DFT results

Task: estimate the r2SCAN + Boltzmann transport with electron-phonon scattering result for PtTe in R-3m, rhombohedral (remark: this method missed its lab check on Hall coefficients for a constant mean free path; without dispersion, so weakly bound layers or chains may lie too far apart).
Answer: ordinary Hall coefficient for B ∥ a and ω_cτ ≪ 1 at 295 K (R_H < 0 for electrons) 1.96 ×10⁻¹⁰ m³/C, low-field ordinary Hall coefficient R_H at 295 K for B ∥ c 2.46 ×10⁻¹⁰ m³/C, low-field ordinary Hall constant at 295 K, averaged over field directions (positive if hole-like) 2.13 ×10⁻¹⁰ m³/C and lattice-scattering-limited Hall mobility at 295 K based on averages over directions 16 cm² V⁻¹ s⁻¹

Q: What does optB88-vdW//rev-vdW-DF2 give for N(CH₃)₂ loss from MoO(N(CH₃)₂)* to give MoO* + N(CH₃)₂* on molybdenum (110) (remark: this method puts whole depositions too far uphill)?
A: The ΔE_rxn (species adsorbed separately) is 0.39 eV.

Q: What does DFT-r2SCAN give for an In atom (bonded to 6 O; 3.78 Å from the defect) at interstitial H (charge -1; as H on metal; nearest metals Ga at 1.6 Å, In at 2.5 Å, In at 2.5 Å, Zn at 2.6 Å and Ga at 2.6 Å) in InGaZnO₄ (amorphous, low density, 5.53 g/cm³) (remark: not checked against measurements; a learned potential made the glass; usually not the lowest form at this charge; without the cell's charged background, about 0.2 eV higher per unit of positive charge; with the core hole its sign may differ)?
A: The In 1s binding energy shift without final-state effects, relative to the In average in the defect-free film is 0.18 eV and the initial-state indium 1s core-electron binding energy minus that of the same atom without the defect is 0.00 eV.

Task: estimate the DD-RSH-CAM result for a H atom occupying an O lattice site (HO) in zircon-type ZrSiO₄ (remark: the carriers may be the host's own; this method missed its lab check on levels).
Answer: zero-phonon line for hole capture in charge state 0 6.45 eV, reorganization energy for hole capture by the q = 0 defect 0.96 eV, ⟨ħω⟩ (h⁺ capture, initial q = 0) 98 meV, lower-bound Huang-Rhys factor for capture of a hole by the defect with charge 0 9.8, classical nonradiative hole-trapping barrier (defect charge 0 before capture) 7.85 eV and vertical emission energy for radiative hole capture by the 0 state 5.49 eV

Task: estimate the HISS result for interstitial oxygen in amorphous indium gallium zinc oxide (In:Ga:Zn = 10:1:1) (at a site where it rests at charge 0 as a peroxide ion, with O bonded to In at 2.29 Å, In at 2.37 Å, and O bonded to Zn at 2.07 Å, In at 2.18 Å, In at 2.30 Å) (remark: a learned potential made the glass; not checked against measurements, and a related check on crystals missed; a single hole may be bound too weakly; one site in one model).
Answer: U_eff 0.17 eV

Q: What does ωB97M-V//ωB97X-D3(BJ) give for gaseous TaCl3(SMe) (name: trichloro(methanethiolato)tantalum) (remark: not checked against measurements)?
A: The IP_ad is 7.00 eV.

Task: estimate the r2SCAN+rVV10 result for non-defect Si–Si bond near the interface of Si(001) covered by Si₄O₅N₂ (0.1 Å into the amorphous Si4O5N2 from interface 2, total charge 0, reaction: Si-Si + HF → Si-F + H-Si) (remark: one path at one site in one model; the reactants have a lower arrangement; not checked against measurements).
Answer: forward reaction barrier 1.41 eV and ΔE = E_final − E_initial 0.38 eV

Task: estimate the r2SCAN ΔSCF on r2SCAN+rVV10 geometries result for a C atom (bonded to 2 O and C) of intact adsorbed CF3COOH on α-Al₂O₃ (0001) (hydroxylated, bridging OH: 15.3 nm⁻²) (coverage 0.73 per nm²) (remark: not checked against measurements; partly dissociated, with a bond stretched by over 18%; less sure, as electrons probably drifted into a level that the hole pulls down).
Answer: ΔBE(C 1s) vs. C bonded to 2 O and C in CF₃COOH(g) -2.79 eV and C 1s BE shift due to final-state effects (ref. C bound to 2 O and C in CF₃COOH vapour) -1.28 eV

Q: What does scalar-relativistic PBE0 give for the arsenic–ruthenium neutral-atom pair in isolation (lowest electronic state found, head-on collision, by centre-of-mass energy) (remark: not checked against measurements)?
A: The internuclear separation at closest approach for E = 1 eV is 1.753 Å, the internuclear separation at closest approach for E = 3 eV is 1.681 Å, the internuclear separation at closest approach for E = 10 eV is 1.536 Å, the internuclear separation at closest approach for E = 30 eV is 1.346 Å, the internuclear separation at closest approach for E = 100 eV is 1.105 Å and the internuclear separation at closest approach for E = 300 eV is 0.866 Å.

Q: What does DFT (LDA) give for Pca2₁ HfO₂ with 3.12% Cd on cation sites, compensated by vacancies on 1.56% of O sites (stress-free, one quasi-random Hf31CdO63 cell, uniform polarization reversal with the polar and spacer layers swapping roles) (remark: not checked against measurements; another path to the same state is lower)?
A: The energy barrier for polarization reversal is 142.8 meV per formula unit.

Task: estimate the r2SCAN+rVV10 result for S on P's site in free-standing monolayer phosphorene (remark: not checked against measurements).
Answer: formation energy when neutral (from α-S and black P) 0.80 eV and formation energy when neutral (with P from the monolayer itself and the rest from the elements) 0.89 eV

Task: estimate the harmonic transition-state theory on RPBE//rev-vdW-DF2 result for the reaction cyclo[CCCCHCHCH]* → CCHCHCHCC* on Ru(10-15) (remark: no saddle, as the path falls straight to the products).
Answer: lg(k_fwd/s⁻¹) at 200 °C 7.9, lg(k_fwd/s⁻¹) at 300 °C 8.8, lg(k_fwd/s⁻¹) at 400 °C 9.4 and decadic logarithm of the backward rate coefficient in s⁻¹ at 300 °C 0.9

Q: What does r2SCAN + T-matrix and Boltzmann transport give for Zr on C's site in 4H-SiC in P63mc (4H polytype, quasi-cubic (k) C site, charge +1, 1 unpaired electron, Zr relaxed off the site, no free-carrier scattering, 1e20 defects/cm³) (remark: this method missed its lab check on dopants that give free carriers; the defect's scattering is probably a little low; leaves out scattering by the defect's spin or reorientation)?
A: The mode-averaged phonon-defect scattering rate at 2 THz with only the interatomic force constants (IFCs) perturbed is 0.33 ns⁻¹, the mode-averaged phonon-defect scattering rate at 3 THz with only the interatomic force constants (IFCs) perturbed is 1.7 ns⁻¹, the mode-averaged phonon-defect scattering rate at 4 THz with only the interatomic force constants (IFCs) perturbed is 6.1 ns⁻¹, the mode-averaged phonon-defect scattering rate at 6 THz with only the interatomic force constants (IFCs) perturbed is 75 ns⁻¹, the mode-averaged phonon-defect scattering rate at 8 THz with only the interatomic force constants (IFCs) perturbed is 230 ns⁻¹ and the mode-averaged phonon-defect scattering rate at 12 THz with only the interatomic force constants (IFCs) perturbed is 230 ns⁻¹.

Q: What does scalar-relativistic ωB97M-V give for the chlorine–cesium neutral-atom pair in isolation (lowest electronic state found, spin-unrestricted) (remark: unlike r2SCAN's)?
A: The number of unpaired electrons (n_α − n_β) at r = 1.3 Å is 0.00.

Q: What does harmonic transition-state theory on rev-vdW-DF2 give for the reaction Rh(Me-amd)(CO)2* → Rh(CO)2* + Me-amd* on Si-terminated MnP-type RhSi(011) (axes b < a < c) (Me-amd: N,N'-dimethylacetamidinate) (remark: this method missed its lab check on barriers; a lower minimum than the products' lies just after the saddle; no saddle, as the path falls straight to the products)?
A: The log10 k_b (s⁻¹ per site, unit coverages) at 300 °C is 6.1.

Q: What does B3LYP-D4/C-PCM give for the third transition state in the aqueous cleavage of the Si-O bond of Si(OSiH3)(OH)2-OSiH3 (a cluster model of SiO2) by two HF (3 further explicit waters, etchant at 1 mol/L, its parts already together, associative path; at this point: Si-O breaks)?
A: The Si–O_LG distance (LG: leaving group) is 2.232 Å and the modulus of the imaginary frequency ω_i is 128 cm⁻¹.

Q: What does RPBE ΔSCF on r2SCAN+rVV10 geometries give for a surface O atom (bonded to Ir, and to Si of the adsorbate; 0.9 Å above the adsorbate-free surface's top heavy atom) beside reacted SiH(NMe2)3 (rearranged) on Ir(111) with a quarter monolayer of O adsorbed at fcc hollows in a (2×2) pattern (coverage 0.98 per nm²) (remark: its lab check passed, but had no case like this; other products may be lower)?
A: The oxygen 1s electron binding energy below the Fermi level after calibration against a single experimental peak is 530.23 eV.

Task: estimate the r2SCAN+rVV10 result for monoclinic ZrO₂ (P21/c) alloyed with Si and Sn at 6.25% and 6.25% of the metal sites, respectively (stress-free, one quasi-random Zr28Si2Sn2O64 cell) (remark: the monoclinic phase is strongly distorted; a more distorted form of the stress-free monoclinic phase is lower).
Answer: average low-frequency dielectric constant at constant strain 19.1, minimum principal value of the static relative permittivity tensor at fixed strain 15.9, intermediate principal value of the clamped static dielectric tensor 19.3 and maximum principal static dielectric constant, strain-clamped 22.2

Q: What does optB88-vdW//rev-vdW-DF2 give for the surface reaction TaCl₅* + H* → TaCl₄* + HCl* on the Si-terminated TaSi₂(10-12) surface (remark: this method puts whole depositions too far uphill)?
A: The ΔE_rxn (species adsorbed separately) is 1.04 eV.

Task: estimate the DFT-HSE06 result for a P atom occupying a Si lattice site (PSi) in alpha-quartz silicon(IV) oxide (net spin 1 μB at charge 0 and 0 μB at charge -1, in a metastable form at charge 0) (remark: one charge is never the lowest (negative U); one vibration describes it poorly; such barriers missed their lab check, and real ones can be far lower).
Answer: classical barrier to electron trapping by the defect in charge state 0, from configuration-coordinate curves 0.00 eV, Marcus barrier for electron capture in charge state 0 0.02 eV, classical barrier for hole capture at charge state -1 (configuration-coordinate diagram) 1.90 eV and Marcus barrier for valence-band hole capture by the -1 charge state 0.47 eV

Q: What does DFT-r2SCAN give for interstitial oxygen in amorphous indium gallium zinc oxide (In:Ga:Zn = 2:1:2) (at a site where it rests at charge 0 as a peroxide ion, with O bonded to Ga at 1.88 Å, Zn at 2.01 Å, and O bonded to In at 2.12 Å, Zn at 2.16 Å, In at 2.50 Å) (remark: a learned potential made the glass; not checked against measurements, and a related check on crystals missed; a single hole may be bound too weakly; one site in one model)?
A: The U_eff is -0.36 eV.

Q: What does DFT-HSE06 give for Sn adatom on a freestanding 2H-MoS₂ monolayer (remark: not checked against measurements)?
A: The binding energy of the free neutral atom to the sheet (positive if bound) is 0.76 eV.

Task: estimate the scalar-relativistic r2SCAN result for the beryllium–platinum neutral-atom pair in isolation (lowest electronic state found, spin-unrestricted).
Answer: number of unpaired electrons (n_α − n_β) at r = 0.45 Å 0.00, number of unpaired electrons (n_α − n_β) at r = 0.5 Å 0.00, number of unpaired electrons (n_α − n_β) at r = 0.6 Å 0.00, number of unpaired electrons (n_α − n_β) at r = 0.7 Å 0.00, number of unpaired electrons (n_α − n_β) at r = 0.8 Å 0.00 and number of unpaired electrons (n_α − n_β) at r = 0.9 Å 0.00

Q: What does rev-vdW-DF2//r2SCAN+rVV10 give for OH adsorption on clean Ia-3 In₂O₃(111) (coverage 0.56 per nm², intact) (remark: not checked against measurements)?
A: The energy of adsorption, negative when adsorption is favorable is -1.80 eV.